r2SCAN gives an O atom (bonded to 2 Ga and 1 Zn; 2.50 Å from the defect) at interstitial H (charge -1; as H on metal; nearest metals Ga at 1.6 Å, Zn at 1.8 Å, Ga at 3.0 Å, Zn at 3.2 Å and Ga at 3.3 Å) in amorphous InGaZnO4 of low density (5.24 g/cm³) (remark: such values missed their lab check; a learned potential made the glass; usually not the lowest form at this charge) a ¹⁷O NMR quadrupolar coupling parameter C_Q of 4.63 MHz and an EFG asymmetry parameter η of 0.63.